First-principles data

Cd3Te2S in Cc was studied in r2SCAN, where its E_f equals -0.63 eV per atom.

Hf₂Zr₂Ti in Cmcm (partner: GaN(10-10), face: (0 1 0)) was studied in r2SCAN+rVV10 with HSE06's edges, where its electron Schottky barrier in contact with GaN(101̄0) from r2SCAN+rVV10 using HSE06 band edges equals 1.46 eV and its p-type Schottky barrier height on GaN(101̄0) (r2SCAN+rVV10 with HSE06 band edges) equals 1.78 eV.

CH on TiNBr was studied in r2SCAN+rVV10 with HSE06 band edges (remark: unreliable, as it has next to no gap), where its conduction-band offset (CH minus TiNBr) equals 3.69 eV.

Within r2SCAN+rVV10 with HSE06 band edges, GeSe(100) contacted by TaAs₂(100) (remark: this method failed a lab check: a barrier's change between two metals on one substrate) is found to have an Ec − EF at the interface of 0.542 eV and an EF − Ev at the interface of 0.790 eV.

Within r2SCAN+rVV10, a Cu(111)/Zr₃GeO₈(103) stack, lattice match 2 is found to have a minimum interfacial distance of 2.05 angstrom and an interfacial dipole shift of -0.522 eV.

Fm-3m Pt(100) on Cmcm Pd3Te2(021), fit 2 was studied in r2SCAN+rVV10, where its work of separation per unit area equals 2.93 J/m², its minimum interfacial distance equals 2.64 angstrom and its contact potential difference Φ(Pt) − Φ(Pd₃Te₂) equals 1.02 eV.

an AlInAs₂(100) [zincblende (110)]/RuSb₂(010) junction was studied in r2SCAN+rVV10 with HSE06 band edges, where its valence-band offset (AlInAs₂ minus RuSb₂) equals 0.0354 eV and its conduction-band offset (AlInAs₂ minus RuSb₂) equals 0.912 eV.

Fm-3m Cu(110) on F-43m AlAs(110), fit 2 was studied in r2SCAN+rVV10 with HSE06 band edges (remark: this method failed a lab check: a barrier's change between two metals on one substrate), where its Ec − EF at the interface equals 1.05 eV and its EF − Ev at the interface equals 0.932 eV.